Calculated properties

NbCrN in P4/nmm, no. 129, Vac_N (q = 0) center, 24-atom cell
functional: BLYP
density of states within about 0.4 eV of the Fermi level: 0.484 states/eV per atom

Ti₂TlC MAX phase, B_C center, 1 in 8
functional: HSE06
density of states within about 0.4 eV of the Fermi level: 0.268 states/eV per atom

BaTiPN in P4/nmm, no. 129
functional: PBEsol
density of states within about 0.4 eV of the Fermi level: 0.189 states/eV per atom
energy of mixing from BaTiN2 and BaTiP2 in the P4/nmm structure: 119.9 meV/atom

Pt4NiCu11 in Fmmm
functional: HSE06
density of states within about 0.4 eV of the Fermi level: 0.351 states/eV per atom